As measured, the (0001) surface of Os (P63/mmc) has a work function of 5.59 eV (single crystal, (0001) face).
Q: What does r²SCAN give for the (0001) face of Os in P63/mmc, No. 194?
A: The WF is 5.3 eV.

Task: estimate the r²SCAN result for the (111) face of PrFeSi2 in P21/m, No. 11.
Answer: WF 3.8 eV

Q: What does r²SCAN+rVV10 give for the (001) face of TiGeSe in P4/nmm, No. 129?
A: The WF is 5.2 eV.

Task: estimate the r²SCAN+rVV10 result for the (10-17) surface of Mg2PtTe in R-3m.
Answer: WF 4.5 eV

Q: What does GGA-PBE give for the (211) surface of antiperovskite La3InN in Pm-3m?
A: The WF is 2.5 eV.

Task: estimate the r²SCAN result for the (0001) surface of Ba4Pt3Au in P-3m1.
Answer: WF 3.0 eV

Q: What does r²SCAN give for the (0001) face of Ti2Ag2O in P-3m1, No. 164?
A: The WF is 4.0 eV.

Task: estimate the r²SCAN result for the (010) surface of Ba2PdPt2 in Cmce.
Answer: WF 2.2 eV